DFT results

Calculations on NbV5 (P-3m1, #164) with PBEsol yield a lowest optical phonon at the zone centre (negative if imaginary) of 140.5 cm⁻¹.
Calculations on ordered BaSe0.25Te0.75 (Pmmm, #47) ((001) in-plane biaxial strain of -2.4%) with r2SCAN+D4 yield a volume of 40.5 Å³/atom.
Calculations on Ag2ZnPbSe4 (I-4, #82) with r2SCAN+rVV10 (remark: doubtful: it includes the strain energy of another functional's geometry) yield a formation energy of -0.32 eV/atom.
Calculations on Hf6N2O (P-31m, #162) (constrained to the Ti6N2O lattice) with HSE06 yield a density of states within about 0.2 eV of the Fermi level of 0.449 states/eV per atom.